| Formula | Space group | Functional | Lowest q = 0 optical phonon frequency ν_opt (minus sign if imaginary) [cm^-1] | Isotropic average of the lattice thermal conductivity tensor at 300 K [W m⁻¹ K⁻¹] | κ_ph(300 K) perpendicular to the c axis [W m⁻¹ K⁻¹] | c-axis component of the lattice thermal conductivity tensor at 300 K [W m⁻¹ K⁻¹] | κ_l,avg (300 K, no isotope scattering) [W m⁻¹ K⁻¹] |
|---|---|---|---|---|---|---|---|
| MgCd2S3 | P3m1 | PBEsol | 38.70 | 10.29 | 11.17 | 8.541 | 10.63 |